DFT results

With HSE06, we obtain for the (11-20) surface of BaNbRhO6 (space group P312) (5.3 Å film) a net magnetic moment of 0.00 μB per atom.
Calculations on the (100) surface of MgSO4 (space group I-4) (5.2 Å film) with r2SCAN+D3(BJ) (remark: doubtful: it includes the strain energy of another functional's geometry) yield a surface energy of 0.38 J/m².
Calculations on the Mn(Ir) defect in NaMgIrH6 (space group F-43m) (1 in 4) with LDA yield a computed widest gap near the Fermi level of 1.500 eV and a computed gap between filled and empty levels of 0.000 eV.
Calculations on the N(C) defect in HfTa2AlC2 (space group P63/mmc) (1 in 16) with HSE06 yield a density of states within about 0.4 eV of the Fermi level of 0.233 states/eV per atom.
With LDA, we obtain for the (10-10) surface of Pb2Sn4S3Se3 (space group P-3m1) (3.6 Å film) an ionization potential of 4.68 eV.
With mBEEF, we obtain for the Na(Ta) defect in beta-Ta2N (1 in 18) (remark: doubtful: it includes the strain energy of another functional's geometry) a substitution energy of 2.09 eV.
Calculations on a neutral In vacancy (12-fold site) in Sr2IrAuIn4 (space group Amm2) (32-atom cell) with r2SCAN yield a mean outward shift of the defect site's first shell of neighbours of -0.030 Å and a largest shift of a host atom of 0.305 Å.
With rVV10, we obtain for the neutral V(Cl) defect (2-fold site) in GeFCl (space group P1) (36-atom cell) a mean outward shift of the defect site's first shell of neighbours of -0.388 Å and a largest shift of a host atom of 1.194 Å.